First-principles data

TlGaTe2 in I-42d
functional: r2SCAN+rVV10
net spin moment: 0.0 μ_B/atom

Al2CaC2 in P-3m1, trigonal, (01-11) facet
functional: DFT (r2SCAN)
E_vac − E_VBM: 3.3 eV